Computed values

Ni6SbTe2 in I4mm
functional: DFT (r2SCAN)
enthalpy of formation: -0.13 eV per atom

V4GeSiN2 in P-6m2
functional: TM
remark: doubtful: the cell isn't fully relaxed
D(E) averaged from about 0.4 eV below to about 0.4 eV above EF: 0.784 states/eV per atom

Sr2PdZn in R3m
functional: r²SCAN+SOC
remark: doubtful: it includes the strain energy of another functional's geometry
enthalpy of formation: -0.48 eV per atom

CaMgAsO4F in C2/c, Bi substituting for Ca, 1 in 4
functional: DFT (PBEsol)
net μ_spin per cell: 1 μB
maximum local spin moment: 0.251 μB

Rb2PtTe2 in Immm, (100) surface, 8.0 Å film
functional: hybrid DFT (HSE06)
calculated band gap Eg: 0.00 eV

VIr2 in I4_1/amd, (001) slab, 11.5 Å slab
functional: DFT (PBEsol)
WF: 5.18 eV

Ti2PdZn in I4/mmm, (100) slab, 3.8 Å slab
functional: mBEEF
remark: doubtful: it includes the strain energy of another functional's geometry
specific surface energy: 1.60 J/m^2

ordered ZnS0.75Te0.125Se0.125 in Pm
functional: B1WC
median of the optical transition energies: 6.788 eV

Hf5TaW2C8 in P2/m
functional: MACE-MPA-0 (machine-learned potential)
polycrystalline transverse sound velocity: 3.918 km/s
θD^el: 569.5 K

Sc4Au2AgGa in R-3m, (11-20) slab, 11.9 Å slab
functional: vdW-DF-C09
WF: 3.40 eV

LaBiO4 in C2/c
functional: DFT (PBEsol)
enthalpy of formation: -2.04 eV per atom

TiCuGeSi in P4/nmm, (100) surface, 9.0 Å film
functional: hybrid DFT (HSE06)
remark: doubtful: it includes the strain energy of another functional's geometry
specific surface energy: 2.01 J/m^2